{"formula": "Sc-doped wurtzite GaN with Sc on 50% of cation sites", "case": "(0001) film at +1% biaxial strain, one quasi-random Ga24Sc24N48 cell, single domain", "xc": "r²SCAN+rVV10", "remark": "this method missed its lab check", "effective piezoelectric coefficient d33,f of a clamped film along the film normal [pm/V]": 24.57}
{"formula": "α-quartz SiO2(0001) surface with 9.7 geminal OH groups per nm²", "case": "etch step (*O)Si(OH)3 + H2O(g) + H2O(g) → *OH + H2O(g) + Si(OH)4(g) (H2O breaking the last Si-O back bond, with a second H2O as the proton's relay; once the site has reacted with 1 H2O), 1.44 nm² cell", "xc": "RPBE//r²SCAN+rVV10", "remark": "r2SCAN+rVV10 missed its lab check on barriers; a higher saddle may lie on the way", "forward barrier from the adsorbed state [eV]": 2.77, "saddle-point energy relative to the separated-reactant asymptote [eV]": 2.30, "energy barrier for the back reaction from the adsorbed product complex [eV]": 2.79}
{"formula": "Ir (iridium)", "sg": "Fm-3m", "case": "free-standing 1.77 nm thick (110) film, 13 atomic layers, 300 K, current along [1-10]", "xc": "PBEsol + non-self-consistent spin-orbit coupling on rescaled r²SCAN geometries", "remark": "not checked against measurements", "ballistic conductance per unit width [G₀/nm]": 31.5, "ballistic conductance per unit cross-sectional area [×10¹⁵ S/m²]": 1.38, "specific ballistic conductance (G/A) divided by its bulk value": 0.713, "conductivity normalised by its bulk value at the same constant τ": 0.524}
{"formula": "wurtzite aluminium nitride", "case": "(O_N + Vac_Al) complex, charge +1, spin 3/2, about Cs symmetry, nucleus: Al with 4 N at 1.87 to 1.89 Å, 1.89 Å from the atom with the most spin, mean of 2 alike", "xc": "PBEsol on HSE06 geometries", "remark": "a state with opposed spins is lower; the ground state is unsure; the isotropic part lacks core polarization", "isotropic ²⁷Al HFCC [MHz]": -8.18, "²⁷Al dipolar hyperfine coupling b (A_∥ = a_iso + 2b) [MHz]": 0.26}
{"formula": "gaseous GeCl3(dmp)⁻", "case": "doublet, anion of: trichloro(3-dimethylaminopropyl)germane", "xc": "ωB97X-D3(BJ)", "C–Ge–N valence angle [°]": 78, "min ∠Cl-Ge-Cl [°]": 96, "largest Cl–Ge–Cl bond angle [°]": 161, "smallest Cl–Ge–N bond angle [°]": 83, "largest Cl–Ge–N bond angle [°]": 176}
{"formula": "amorphous Si40C44H60 (SiC:H, [H] = 42 at.%)", "case": "reaction Si-Si + HCl → Si-Cl + H-Si of one molecule with one Si-Si bond, at one 2.39 Å bond picked as typical, with the attacked Si bonded to 1 H, 2 C and 1 Si, and the leaving Si to 2 C and 2 Si at angles of 95°, 115° and 130° to the bond", "xc": "PBE0-D3(BJ) on r²SCAN+rVV10 geometries", "remark": "barely checked against measurements; the glass is a bond-switching model; probably about 0.2 eV too low, to judge by coupled cluster on molecules; the highest of 2 saddles", "E_TS (vs. free gas + empty glass) [eV]": 2.27, "transition-state energy above the molecule's lowest state beside the bond [eV]": 1.98}
{"formula": "W (wolfram)", "sg": "Im-3m", "case": "Te on W's site at the top of the slip by 1/2[1-11] on (110)", "xc": "r2SCAN", "Bader charge of Te at the site nearest the fault plane [e]": -0.57, "nearest-neighbour distance of Te at the site closest to the fault plane [Å]": 2.789, "Bader charge of Te far from the fault [e]": -0.57, "d_NN(Te) far from the fault [Å]": 2.794, "relaxation volume at a bulk-like site far from the fault plane [Å³]": 3.4}
{"formula": "H-saturated Ge(100)-2×1 (two H per dimer, one on each Ge)", "case": "band of the umbrella of CH3 bonded to N (3 modes per cell) at the reacting site after the step Ge-H* + Hf(NEtMe)4 → Ge-Hf(NEtMe)3* + HNEtMe, 1.3 nm² cell", "xc": "rev-vdW-DF2", "remark": "the product may have lower forms", "intensity-weighted centroid of the harmonic frequencies [1/cm]": 1404}
{"formula": "β-trisilicon tetranitride", "sg": "P6_3/m", "case": "point defect Al_Si, in its lowest form at each charge", "xc": "HSE06", "remark": "the supercell may bias an open shell's anisotropy; not checked against measurements", "(0/-1) charge transition level above the VBM at -1.5% hydrostatic volume change [eV]": 0.585, "(0/-1) charge transition level above the VBM at +1.5% hydrostatic volume change [eV]": 0.598, "thermodynamic transition level ε(0/-1) relative to the valence band maximum under -2% biaxial strain in the (001) plane [eV]": 0.456, "thermodynamic transition level ε(0/-1) relative to the valence band maximum under +2% biaxial strain in the (001) plane [eV]": 0.752, "(0/-1) charge transition level above the VBM at -1% strain under uniaxial stress along [100], most favorable defect orientation [eV]": 0.575, "(0/-1) charge transition level above the VBM at +1% strain under uniaxial stress along [100], most favorable defect orientation [eV]": 0.615}
{"formula": "elemental silicon-I", "case": "point defect Tl_Si, charge -1, no free-carrier scattering", "xc": "PBEsol (partly with r²SCAN force constants) + T-matrix and Boltzmann transport", "remark": "the same calculation in r2SCAN missed its lab check on dopants that give free carriers; rough, as it's largely extrapolated to long waves", "lattice thermal conductivity at 300 K for a defect concentration of 1 × 10²¹ cm⁻³ [W/(m·K)]": 14.4}
{"formula": "gas-phase reaction AuMe(NMe3) → AuMe + NMe3", "xc": "a collision-limit estimate on ωB97M-V//PBE0-D3(BJ)", "remark": "not checked against measurements", "upper-bound log10 k(p→∞) at 200 °C, with k in s⁻¹": 3.0, "upper-bound log10 k(p→∞) at 300 °C, with k in s⁻¹": 5.5, "upper-bound log10 k(p→∞) at 400 °C, with k in s⁻¹": 7.3}
{"formula": "wurtzite gallium mononitride", "sg": "P6_3mc", "case": "(Vac_Ga + Vac_N) complex, charge +3, spin 3/2, about Cs symmetry, nucleus: Ga with 4 N at 1.93 to 1.94 Å, 1.94 Å from the atom with the most spin, mean of 2 alike, the higher in isotropic coupling's size of 2 such", "xc": "HSE06", "remark": "a state with opposed spins is lower; the ground state is unsure; the isotropic part lacks core polarization", "gallium-69 contact hyperfine constant [MHz]": -35.2, "anisotropic part (A∥ − a_iso)/2 of the ⁶⁹Ga hyperfine interaction [MHz]": -0.35}
{"formula": "CH3N(CH3)CH2C(CH3)O on Cu(111)", "xc": "detailed balance with unit sticking on rev-vdW-DF2", "remark": "this method missed its lab check on binding energies", "base-10 logarithm of the desorption rate constant in s⁻¹ at 200 °C": 9.5, "base-10 logarithm of the desorption rate constant in s⁻¹ at 300 °C": 10.9, "base-10 logarithm of the desorption rate constant in s⁻¹ at 400 °C": 11.9}
{"formula": "a-InGaO (In:Ga = 1:1)", "case": "O atom (bonded to 2 In and 1 Ga; 2.52 Å from the defect) at interstitial H (charge -1; as a hydroxyl; nearest metals Ga at 2.4 Å, Ga at 2.5 Å, Ga at 2.5 Å, Ga at 2.8 Å and In at 2.9 Å)", "xc": "r2SCAN", "remark": "such values missed their lab check; a learned potential made the glass; it may ionize in a larger cell; metals trap two of the electrons, and in HSE06 such forms are almost never as stable as charge +1; includes a lasting rearrangement of the glass", "electric quadrupole coupling constant C_Q of the O-17 nucleus [MHz]": 4.99, "electric-field-gradient (EFG) asymmetry η": 0.21}
{"formula": "an O dangling bond (backed by one Si) near the interface of SiO2 on Si(001) under 1.5% biaxial tension", "case": "5.4 Å into the amorphous SiO2 from interface 1", "xc": "HSE06", "remark": "one site in one model; shallow levels aren't counted", "most stable charge state over the full Si bandgap [e]": -1}
{"formula": "atomic F adsorbed on Rh(111) precovered with 13.9 F per nm²", "case": "1.01 nm² cell", "xc": "rev-vdW-DF2", "remark": "this method missed its lab check on clean surfaces", "adsorbate binding energy (negative = attractive) [eV]": -1.95, "change in adsorption energy relative to the clean surface (positive = weaker binding) [eV]": 1.82}